Computed values

[r2SCAN+rVV10//rev-vdW-DF2] reaction TaCp2* → Ta(Cp)* + (Cp)* on N-terminated ε-TaN(10-11) (remark: the same calculation in rev-vdW-DF2 missed its lab check; only an estimate, as no saddle converged): activation barrier from the adsorbed reactant = 1.10 eV
[PBEsol on r2SCAN geometries] rhenium (Re) (No. 194), vacancy-assisted Y migration, replacing rhenium, with a rhenium-site vacancy as its partner (remark: not checked against measurements): migration barrier (along [001]) = 2.14 eV, upper bound on the migration barrier (in all three dimensions) = 2.17 eV, top of the highest hop in which the guest moves (above the lowest guest-vacancy pair) = 2.14 eV
[r2SCAN + one-dimensional multiphonon theory with HSE06 coupling] C (Fd-3m), Al on C's site next to a vacancy of C, net spin 0 μB at charge +1 and 1 μB at charge 0 (remark: the carrier changes its orbital on the way; a real capture probably passes through an excited state; other routes probably dominate; such values missed their lab check badly, and real capture can be far faster): direct multiphonon capture cross-section at 300 K (hole capture at charge 0) = 1.2e-15 cm²
[r2SCAN] aluminium nitride (AlN), Sc–Si defect pair (ScAl–SiAl), q = -1 (remark: such values missed their lab check, which had only other elements): initial-state Al 2p binding-energy shift from the perfect crystal (one atom 2.4 Å from the defect's centre) = -0.64 eV, initial-state Al 2p binding-energy shift from the perfect crystal (one atom 2.7 Å from the defect's centre) = -0.29 eV, initial-state Al 2p binding-energy shift from the perfect crystal (one atom 2.8 Å from the defect's centre) = -0.46 eV, initial-state Al 2p binding-energy shift from the perfect crystal (one atom 3.3 Å from the defect's centre) = -0.45 eV, initial-state Al 2p binding-energy shift from the perfect crystal (one atom 3.4 Å from the defect's centre, the lower in value of 2 sorts there) = -0.52 eV, initial-state Al 2p binding-energy shift from the perfect crystal (one atom 3.4 Å from the defect's centre, the higher in value of 2 sorts there) = -0.26 eV
[r2SCAN+rVV10] HfO₂:Sc (Pca2₁, 6.25% cation-site substitution, 1.56% of O sites vacant for charge balance), film constrained in plane to the (001) net of the polar phase, biaxially strained by +2%, own lowest-energy orientation, alloy modeled by one Hf₃₀Sc₂O₆₃ SQS: effective coordination number of Sc = 6.1, mean bond length of Sc = 2.145 Å, effective coordination number of Hf = 6.6, mean bond length of Hf = 2.136 Å, effective coordination number of O = 3.4, mean bond length of O = 2.136 Å
[DD-PBE0 on HSE06 geometries] gallium mononitride (GaN), Rh dopant on a Ga site (RhGa), q = 0, S = 1, approx. C3v: net spin on all the Ga atoms = 0.09 electrons, net spin on all the N atoms = 0.65 electrons, net spin on all the Rh atoms = 1.25 electrons
[DD-r2SCAN] hafnium zirconate (HfZrO₄) (No. 7), W–H defect pair (W_Hf–Hᵢ), total magnetization (μB): 1 for q = +2, 2 for q = +1, metastable minimum for q = +1 (remark: the pair isn't bound at some charges; such values missed their lab check): vertical emission energy if radiative (electron capture at charge +2) = 1.81 eV, vertical photoionization energy (electron release from charge +1) = 3.75 eV
[LAK on r2SCAN geometries] amorphous Ga-Zn oxide (Ga:Zn = 1:1), O atom (bonded to 2 Ga and 1 Zn; 3.28 Å from the defect) at an O vacancy holding one H (charge -1; as H on metal; the missing O was bonded to 2 Ga and 2 Zn; nearest metals Ga at 1.7 Å, Zn at 2.1 Å, Ga at 2.3 Å, Zn at 2.4 Å and Zn at 2.8 Å) (remark: such values missed their lab check; a learned potential made the glass; it may ionize in a larger cell; metals trap two of the electrons): quadrupole coupling C_Q of ¹⁷O = 4.30 MHz
[rev-vdW-DF2] Cl elimination from adsorbed SiH₃Cl to adsorbed SiH₃ on Si-terminated CoSi₂(111) already carrying 9.9 Cl/nm², supercell area of 1.12 nm² (remark: this method missed its lab check on clean surfaces' barriers; the surface itself rearranges; the layer has a lower arrangement that the search missed; the saddle has no imaginary mode on a rigid slab; the layer rearranges into a higher form than its reference, and a lower one may exist; may include a further rebuilding of the surface; DFT didn't follow the whole path): activation barrier from the adsorbed reactant = 3.56 eV
[PBEsol ΔSCF on r2SCAN+rVV10 geometries] bare C54-TiSi2(001), surface Ti atom (bonded to 7 Si, and to O of the adsorbate; 0.1 Å below the adsorbate-free surface's top heavy atom; one of 2 alike) beside reacted SO2 (split into 2 × O (on Si and Ti) and S (on Si and Ti)), coverage 0.64 per nm² (remark: its lab check passed, but had no case like this; the thin slab distorts; the surface is metastable, as it has a lower form; its calibration, in a metal, may not carry over; other products may be lower): core-level Ti 2p3/2 binding energy (from the Fermi level, calibrated to one measured line) = 453.83 eV
[r2SCAN on r2SCAN+rVV10 geometries] t-HfO₂ (101) slab in vacuum (P42/nmc, 6 cation layers), indexed on a 3.6 × 3.6 × 5.2 Å cell, with 2 H2O taken up on each face, doped with 1 La for Hf and 1 interstitial H per 45 Å² cell, dopants in the middle layers (remark: not checked against measurements): solution energy (taking up hexagonal La2O3 and H2O and giving off monoclinic HfO2) = -0.052 eV per La
[PBEsol] (001) SrTiO₃/SrHfO₃ perovskite SL, period of 3 + 1 cation planes, relaxed to zero stress, Pc symmetry (remark: not checked against measurements; its symmetry isn't settled): computed band gap = 2.32 eV
[HSE06] InAlP₂ (No. 115), Si dopant on a P site (SiP) (remark: not converged with the cell's size; a charge may not be stable; not checked against measurements): transition level above valence band (+1/0) = 0.03 eV, transition level below conduction band (+1/0) = 2.23 eV
[rev-vdW-DF2] N absorbed interstitially just under the Si-terminated ZrSi₂(021) surface, axes c < a < b, the most weakly bound atom of an adsorbed layer of 4.9 N atoms/nm² (3 per cell), with the others left on the surface, most stable site up to 2.58 Å deep: height of N above the clean surface's top atoms = -1.19 Å, distance from N to the nearest Si = 1.81 Å, distance from N to the nearest Zr = 2.16 Å, distance from N to the nearest other N of the layer = 4.11 Å, Bader charge of N = -2.02 e
[HSE06] vacant O site near the interface of SiO₂ on both polar faces of GaN, 1.1 Å into the amorphous SiO2 from interface 2, the N face, (000-1), of GaN against SiO2, total charge 0, reaction: Si-Si + H2 → Si-H + H-Si (remark: one path at one site in one model; not checked against measurements): energy of the initial state relative to the neutral site alone and H2 in the gas = 0.04 eV, energy of the transition state relative to the neutral site alone and H2 in the gas = 2.56 eV, energy of the final state relative to the neutral site alone and H2 in the gas = 0.70 eV
[DD-RSH-CAM] Al₈SbAs₇ (No. 216), N interstitial defect (Nᵢ), alloy with ordered site occupancies (remark: a lower state may be missing; this method missed its lab check): highest stable charge = 1 e, lowest stable charge = -3 e
[PBEsol on r2SCAN geometries] P atom occupying an W site in amorphous WSi₂, sample mean, one value per site (remark: not checked against measurements; a learned potential made the glass; sites were chosen for an easy hop of the host's atom): barrier to hop into a neighbouring W vacancy = 0.89 eV
[harmonic transition-state theory on optB88-vdW//rev-vdW-DF2] the reaction Si2H6* → 2 SiH3* on Si-terminated IrSi(011) (axes b < a < c) precovered with 5.1 F per nm², 1.57 nm² cell (remark: the same calculation in rev-vdW-DF2 missed its lab check on clean surfaces' barriers; any barrier to entering the layer is left out; only an estimate, as no saddle converged; further bonds break past the saddle): log10 of the reaction probability per collision from the gas (300 °C, if the layer doesn't block it) = -2.8
[LDA] 6-layer WS₂ stack with AbA CaC AbA BcB CaC AbA stacking, stacking notation starts at the bottom, capitals mark anions (remark: not checked against measurements): mean electrostatic potential at layer 2's atoms minus layer 1's (from the bottom) = 90.8 mV, mean electrostatic potential at layer 3's atoms minus layer 2's (from the bottom) = -78.3 mV, mean electrostatic potential at layer 4's atoms minus layer 3's (from the bottom) = -78.5 mV, mean electrostatic potential at layer 5's atoms minus layer 4's (from the bottom) = -78.7 mV, mean electrostatic potential at layer 6's atoms minus layer 5's (from the bottom) = -91.5 mV
[HSE06] 4H-carborundum (No. 186), Cl–H defect pair (Cl_C–Hᵢ), C site with quasi-cubic stacking, spin magnetic moments of 1 μB in the +1 charge state and 0 μB in the 0 charge state, with the 0 state in a metastable atomic configuration (remark: depends on the cell's size): mass-weighted displacement ΔQ between the charge states (+1/0) = 1.05 amu^½ Å, largest displacement of an atom between the charge states (+1/0) = 0.14 Å
[harmonic transition-state theory on rev-vdW-DF2] reaction AlH2(Cp)* → AlH2* + (Cp)* on Al-terminated D023-ZrAl3(110) (remark: this method missed its lab check on barriers): log10 of the forward rate constant in s⁻¹ (200 °C) = 6.8, log10 of the forward rate constant in s⁻¹ (300 °C) = 7.9, log10 of the forward rate constant in s⁻¹ (400 °C) = 8.7, log10 of the backward rate constant in s⁻¹ (300 °C, per site at unit coverages) = 10.6, log10 of the reaction probability per collision from the gas (300 °C) = 0.0
[PBEsol] OH-terminated amorphous InGaZnO₄ (6.9 OH nm⁻²), band of the O-H stretch of hydrogen-bonded OH bonded to Al and In (one mode per cell) at the reacting site before the step O-H* + O-AlCl2* → (O)2AlCl* + HCl (earlier: AlCl3 monomer binds at O-H and loses Cl as HCl), 1.2 nm² surface cell (remark: not checked against measurements; one small patch, and a learned potential made the glass; other bonds also changed, which the equation doesn't show; rough, from few k-points): infrared intensity (per cell, summed over both in-plane directions) = 1100 km/mol
[LAK with a full core hole on r2SCAN geometries] amorphous InGaZnO_x (In/Ga/Zn molar ratio 1/4/1), O atom (neighbours Ga at 1.83 Å (which has 4 O), Ga at 1.88 Å (5 O), In at 2.14 Å (5 O)), pristine structure from quench run 2, 1 eV line broadening, absolute energy scale set by the measured peak of ZnO (remark: such values missed their lab check; a learned potential made the glass): onset of the O K-edge absorption (where the cross-section reaches 0.25 Mb) = 532.20 eV, centroid of the O K-edge absorption (over 528 to 548 eV) = 538.78 eV, peak energy of the O K-edge absorption (1st of 4 peaks) = 533.7 eV, peak energy of the O K-edge absorption (2nd of 4 peaks) = 536.7 eV, peak energy of the O K-edge absorption (3rd of 4 peaks) = 539.1 eV, peak energy of the O K-edge absorption (4th of 4 peaks) = 543.1 eV
[r2SCAN] C-type scandium sesquioxide, F–H defect pair (F_O–Hᵢ), charge 0, C1 symmetry, atom: the defect's H, with 4 Sc and 6 O as neighbours: single-atom (Einstein) wavenumber (stiffest axis, with all other atoms held) = 1386 cm-1, single-atom (Einstein) wavenumber (middle axis, with all other atoms held) = 1232 cm-1, single-atom (Einstein) wavenumber (softest axis, with all other atoms held) = 885 cm-1